First-principles data

Q: What does r²SCAN-L give for a Se atom occupying a Cu lattice site (Se_Cu) in orthorhombic CuSiO3 (Pmma, No. 51) (1 of 8 replaced) (remark: not the ground state)?
A: The cell spin magnetic moment is 7 μ_B and the largest on-site spin moment is 0.683 μ_B.

Task: estimate the GGA-PBEsol result for a Sc atom occupying a Hf lattice site (Sc_Hf) (8-fold site) in tetragonal Hf3GeO8 (I-42m, No. 121) (1 of 12 replaced) (remark: doubtful).
Answer: cell spin magnetic moment 0.246 μ_B and largest on-site spin moment 0.011 μ_B

Task: estimate the AM05 result for a Ca atom occupying a Rb lattice site (Ca_Rb) in monoclinic RbKAuSb (P21/m, No. 11) (1 of 8 replaced) (remark: doubtful).
Answer: cell spin magnetic moment 0.003 μ_B and largest on-site spin moment 0.000 μ_B

Task: estimate the PBEsol+SOC result for an As atom occupying a Mo lattice site (As_Mo) in trigonal ZrMo2O8 (P-3m1, No. 164) (16.7% As-doped).
Answer: cell spin magnetic moment 1 μ_B, largest on-site spin moment 0.454 μ_B and magnitude of the largest atomic orbital magnetic moment 0.058 μ_B

Task: estimate the DFT-LDA result for a Tl atom occupying a Cd lattice site (Tl_Cd) in monoclinic CdZn2Te3 (Cc, No. 9) (1 of 6 replaced) (remark: doubtful).
Answer: cell spin magnetic moment 0.001 μ_B and largest on-site spin moment 0.000 μ_B

Q: What does GGA-PBEsol give for a Bi atom occupying a Te lattice site (Bi_Te) (site 1 of 2) in monoclinic CsRbAg2ZrTe4 (P2, No. 3) (1 of 16 replaced) (remark: doubtful: the moment doesn't fit the electron count, so bands are partly filled on this k-mesh)?
A: The cell spin magnetic moment is 0.750 μ_B and the largest on-site spin moment is 0.187 μ_B.

Q: What does GGA-PBEsol give for a Pb atom occupying an In lattice site (Pb_In) in rhombohedral InF3 (R-3c, No. 167) (-1.5% biaxial strain in the (0001) plane, 1/8 doping)?
A: The cell spin magnetic moment is 1 μ_B and the largest on-site spin moment is 0.173 μ_B.

Q: What does AM05 give for Ta substituting for Hf in CuBiHfS4 (Imma) (1 in 4) (remark: doubtful)?
A: The cell spin magnetic moment is 0.110 μ_B and the largest on-site spin moment is 0.055 μ_B.